DFT results

## A-type La2O3, defect pair of a vacancy on the La sublattice and Ge replacing La, charge -1, spin 1/2, about C1 symmetry, nucleus: La with 7 O at 2.28 to 2.88 Å, 2.88 Å from the atom with the most spin
PBEsol on HSE06 geometries results
remark: this charge is never the stable one; the isotropic part lacks core polarization
A_iso(¹³⁹La): -13.8 MHz
anisotropic ¹³⁹La hyperfine coupling constant b (A∥ = a + 2b): 0.48 MHz